* HfMnCoGe (F4̄3m): HSE06 volume 13.2 Å³/atom
* Ta2MoCO2 (Pm), on the lattice of Ta2MoCN2: HISS density of states within about 0.2 eV of the Fermi level 0.393 states/eV per atom
* MgGeN₂ (R3̄m): WC hole mass (harmonic mean over directions) 0.691 m_e
* Ca₅Se₄Te (I4/m), biaxial ε∥ = -1%, (001) plane: M06 calculated band gap 3.67 eV
* Mg₅InAl (P4/mmm): LDA (remark: doubtful: it includes the strain energy of another functional's geometry) energy of formation 0.03 eV/atom
* FePd₃ (I4/mmm): HSE06 volume 14.5 Å³/atom
* InAl2Sn (Fm-3m), on the lattice of InGa2Sn: WC (remark: doubtful) density of states within about 0.2 eV of the Fermi level 0.448 states/eV per atom, mean Fermi velocity 12.00 10⁵ m/s
* ZrNbMo (Imma): PBEsol density of states within about 0.2 eV of the Fermi level 1.002 states/eV per atom, shear modulus (Hill average) 54.19 GPa, Young's modulus (Hill average) 147.3 GPa, Drude plasma energy (mean over directions) 4.583 eV, resistivity times mean free path, ρλ (mean over directions) 10.57 10⁻¹⁶ Ω m², Poisson's ratio (Hill average) 0.359
* Na₂CaSnSTe₃ (Cm), biaxial ε∥ = +3%, (100) plane: r²SCAN energy relative to the unstrained cell 6.365 meV/atom, mean in-plane stress, positive in tension 0.911 GPa
* Ga5P2As3 (I-4m2): r2SCAN-L volume 21.9 Å³/atom
* ZnSiPBi (I2₁2₁2₁): HSE06 energy of formation 0.00 eV/atom
* TaCo₅ (Cmmm): r²SCAN density of states within about 0.2 eV of the Fermi level 0.623 states/eV per atom, spin polarisation near the Fermi level -63.33 %, largest spin moment on one atom 1.747 μB
* BaAuGe₃ (I4mm): r²SCAN density of states within about 0.2 eV of the Fermi level 0.231 states/eV per atom, Drude plasma energy (mean over directions) 4.908 eV, Drude plasma energy (in the basal plane) 5.766 eV, Drude plasma energy (along c) 2.398 eV, resistivity times mean free path, ρλ (mean over directions) 20.30 10⁻¹⁶ Ω m², resistivity times mean free path, ρλ (in the basal plane) 15.01 10⁻¹⁶ Ω m²
* SrMg₂Cu₂ (I4/mmm): MACE-MPA-0 (machine-learned potential) bulk modulus 39 GPa
* Hf₂ZnN (R3̄m), biaxial ε∥ = +2.4%, (0001) plane: PBEsol lowest optical phonon at the zone centre (negative if imaginary) 113.4 cm⁻¹
* HgZn3SeTe3 (R3m): PBEsol+D3(BJ) lowest optical phonon at the zone centre (negative if imaginary) 21.22 cm⁻¹
* NaPH₂ (Imm2): PET-MAD-S 1.6 (machine-learned potential) energy of formation -0.24 eV/atom
* Hg₅SSeTe₃ (R3m): Stillinger-Weber (force field) (remark: without LO-TO splitting) top optical phonon 319 cm-1
* AgTl2GaF6 (P-3m1): r²SCAN calculated band gap 3.79 eV
* Mg5STe4 (R3m): MACE-MPA-0 (machine-learned potential) (remark: without LO-TO splitting) top optical phonon 342 cm-1
* PbSe₂ (Pa3̄), biaxial ε∥ = +2.4%, (111) plane: SevenNet-0 (machine-learned potential) (remark: without LO-TO splitting) top optical phonon 232 cm-1
* Ga2AlN2P (Imm2): B1WC calculated smallest direct gap 1.230 eV
* CdZn2S3 (Cc): HSE06 volume 21.6 Å³/atom
* Cu₂ZnSiSSe₃ (Cm): WC energy of formation -0.43 eV/atom
* Y2NiZnSi2 (Pmm2): PET-OMat-S (machine-learned potential) lowest optical phonon at the zone centre (negative if imaginary) 112.1 cm⁻¹
* BaAg₂VS₄ (I222): AM05 calculated band gap 0.00 eV
* Sc₂TiSnN (P4/mmm): BEEF-vdW (remark: doubtful: it includes the strain energy of another functional's geometry) energy of formation -1.02 eV/atom
* Al₃P₂As (I4̄m2): r²SCAN hole mass (harmonic mean over directions) 0.332 m_e
* TaW₃ (Immm): PET-OMAD-S (machine-learned potential) (remark: without LO-TO splitting) top optical phonon 210 cm-1
* Nb₂S (P4/nmm): BEEF-vdW density of states within about 0.2 eV of the Fermi level 0.701 states/eV per atom
* In4Se3S (R3m), -1% uniaxial strain along [11-20]: r2SCAN+D3(BJ)-ATM energy relative to the unstrained cell 0.571 meV/atom, uniaxial stress, positive in tension -0.638 GPa
* CsISO₂ (Cm): HSE06 energy of mixing from CsIO3 and CsIS3 in the R3m structure 56.69 meV/atom